First-principles data

Within PET-MAD (a learned potential), a Σ9(221) CSL boundary in Cu with O inserted interstitially at site 1 is found to have a segregation energy per defect of -0.845 eV and an excess volume of 0.431 Å.
Within BEEF-vdW (VASP, free layers: 2, k points: 12, layers: 4), O-covered Pd(111) is found to have a O adsorption energy at 1/4 ML of -1.21 eV and a change in work function at 1/4 ML of 0.60 eV.
the S-doped Mo Σ3(111) grain boundary (interstitial site 1) was studied in LDA (SIESTA, on a learned potential's structure, single-ζ), where its specific resistance equals 1.017 fΩ m².
Within r2SCAN (VASP, unrelaxed), S_Si at the a-Ti<sub>0.50</sub>Si<sub>0.50</sub>/Si interface (wide sample 1, layer 1, site 6, nearest neighbors: 4 Ti, 3 Si) is found to have a segregation energy from the bulk of -0.809 eV and a shift of the electron barrier of -0.0841 eV.
Within HSE06 (VASP, on a learned potential's structure), Se hopping along O-Si⁴⁺-O in amorphous SiO2, model B (around 110: Si-O-Si 144° and 135°) at -2.1% strain with charge -1 is found to have a formation energy relative to the atom in crystalline Si and a host with the same charge of 2.38 eV and a migration barrier of 0.21 eV.
O-covered Rh(111) was studied in r2SCAN (VASP, four layers), where its O adsorption energy at 1/4 ML equals -2.08 eV, its O adsorption energy from 1/4 to 1/2 ML equals -1.71 eV, its O adsorption energy from 1/2 to 1 ML equals -0.769 eV, its change in work function at 1/4 ML equals 0.60 eV and its upright O vibration at 1/4 ML equals 484 cm⁻¹.
the Ga-on-Si substitution with 2 Ti and 4 Si neighbours in the film of the a-Ti<sub>0.50</sub>Si<sub>0.50</sub>-on-Si contact (site 1, sample 6) was studied in HSE06 with spin–orbit coupling, where its segregation energy from the bulk equals -1.17 eV and its shift of the electron barrier equals 0.106 eV.
O/Mo(1 ML)/Ir(111) was studied in PET-MAD (a learned potential), where its O adsorption energy at 1/4 ML equals -5.30 eV, its O adsorption energy from 1/4 to 1/2 ML equals -5.09 eV, its O adsorption energy from 1/2 to 1 ML equals -4.65 eV and its upright O vibration at 1/4 ML equals 531 cm⁻¹.
Within r2SCAN (VASP, relaxed, spin orbit: False), indium replacing silicon at site 4 (surrounded by 1 Ti and 4 Si) in atomic plane 3 of sample 9 of an amorphous Ti<sub>0.50</sub>Si<sub>0.50</sub> contact on silicon is found to have a segregation energy from the bulk of -1.53 eV, a shift of the electron barrier of 0.348 eV and a volume added by the dopant of 9.02 Å³.
Within BEEF-vdW (Quantum ESPRESSO), O/Pt(1 ML)/Pd(111) is found to have a O adsorption energy at 1/4 ML of -1.04 eV, a O adsorption energy from 1/4 to 1/2 ML of -0.457 eV, a O adsorption energy from 1/2 to 1 ML of 0.533 eV and a upright O vibration at 1/4 ML of 432 cm⁻¹.
a (10-13) grain boundary in Ru with O in hole 1 and O for its roomy atom and its tight atom taken out was studied in PET-MAD (a learned potential), where its segregation energy per defect equals -1.09 eV, its boundary energy equals -0.107 J/m² and its excess volume equals 1.62 Å.
B substituting for Ge in plane 2 (site 3, 2 Ge and 2 Si neighbors) at the a-Ti<sub>0.62</sub>(Si,Ge)0.38/Si<sub>0.5</sub>Ge<sub>0.5</sub> interface, sample 1 was studied in PET-MAD (a learned potential, unrelaxed), where its segregation energy from the bulk equals 0.38 eV.
O/Hf(1 ML)/Sc(0001) was studied in PET-MAD (a learned potential), where its O adsorption energy at 1/4 ML equals -7.51 eV, its O adsorption energy from 1/4 to 1/2 ML equals -6.99 eV, its O adsorption energy from 1/2 to 1 ML equals -6.51 eV and its upright O vibration at 1/4 ML equals 454 cm⁻¹.
Within PET-MAD (a learned potential), a Σ7 twist (111) grain boundary in Cu with its roomy atom taken out is found to have a segregation energy per defect of -0.496 eV, a boundary energy of 0.656 J/m² and an excess volume of 0.278 Å.
Within PET-MAD (a learned potential), B migration along Si³⁺-O-Si⁴⁺ at the Si(110)/SiO<sub>2</sub> interface under -1.2% strain (model A, across site 19, Si-O-Si angle 143°) is found to have an energy change in the hop of 0.240 eV and a migration barrier of 0.721 eV.
Within BEEF-vdW (VASP), oxygen adsorbed on Re(0001) after dosing 1000 L O<sub>2</sub> at 350 K is found to have an adsorption energy of the last O atoms of -2.70 eV and a mean O adsorption energy of -3.16 eV.